Calculated properties

- surface reaction CH3CH2OH* → CH3CHOH* + H* over Ru(0001) in the presence of 2.5 adsorbed acac groups per nm², 1.59 nm² cell, acac: acetylacetonate: RPBE//rev-vdW-DF2 (remark: the clean surface's cell may differ in width) change in apparent activation energy relative to the clean surface, both measured from the gas phase 0.35 eV